HSE06 predicts that Cr5 Mn1(110) surface in C2/m (10.6 Å film) has an electronic density of states near the Fermi level (within about 0.2 eV) of 0.603 states/eV per atom. N12 predicts that a (101) surface slab of In2 La1 Pd4 (about 9 Å thick (on the ordered crystal's own axes), with Cd for the outermost In) has an electronic density of states near the Fermi level (within about 0.2 eV) of 0.558 states/eV per atom. GGA-PBEsol predicts that the (101) surface of Zr5Ru4Ni in P4/mmm (9.5 Å film) (remark: doubtful) has an electronic density of states near the Fermi level (within about 0.2 eV) of 0.836 states/eV per atom. HSE06 predicts that the (10-10) surface of Y2ZrN3 in P-3m1 (8.7 Å film) has an electronic density of states near the Fermi level (within about 0.2 eV) of 0.292 states/eV per atom. PBEsol+SOC gives Fe1 Pd1 Rh1 Zn1 in F-43m an electronic density of states near the Fermi level (within about 0.2 eV) of 0.776 states/eV per atom, a highest spin moment of any atom of 3.162 μ_B and a largest single-atom μ_orb (magnitude) of 0.077 μ_B. optPBE-vdW gives As2 S1 Sc6(110) surface in C2/m (14.1 Å film) an electronic density of states near the Fermi level (within about 0.2 eV) of 1.270 states/eV per atom. HSE06 predicts that ordered In0.5Al0.5P0.5Sb0.5(010) surface in P2_1/m (9.9 Å film) has an electronic density of states near the Fermi level (within about 0.2 eV) of 0.263 states/eV per atom. r²SCAN gives a (010) surface slab of Hf3 In1 Ti2 (about 13 Å thick ({110} on the underlying tetragonal axes)) an electronic density of states near the Fermi level (within about 0.2 eV) of 1.490 states/eV per atom. SOGGA predicts that Au1 Nb8(100) surface in I4/mmm (9.7 Å film) has an electronic density of states near the Fermi level (within about 0.2 eV) of 1.279 states/eV per atom. r²SCAN gives Lu1 Ni1(010) surface in Pnma (8.0 Å film) an electronic density of states near the Fermi level (within about 0.2 eV) of 0.690 states/eV per atom. r²SCAN gives Pt2 Sr1 Zr1(110) surface in P4/mmm (9.6 Å film) an electronic density of states near the Fermi level (within about 0.2 eV) of 0.589 states/eV per atom. LDA predicts that Mg3 Rh4 Ti1 in R-3m has an electronic density of states near the Fermi level (within about 0.2 eV) of 0.415 states/eV per atom.